Computed values

vacancy-ordered double perovskite Rb2SnBr6 (Fm-3m), +1.5% biaxial strain in the (110) plane by r²SCAN → volume 35 Å^3/atom
hexagonal NbAs (P63/mmc) by PET-OMAD-S (machine-learned potential) → shear modulus (VRH average) 88.50 GPa, polycrystalline Young's modulus (Hill) 222.3 GPa, elastic stiffness constant C11 198.2 GPa, elastic stiffness constant C12 90.04 GPa, elastic stiffness constant C13 135.7 GPa, elastic stiffness constant C33 321.7 GPa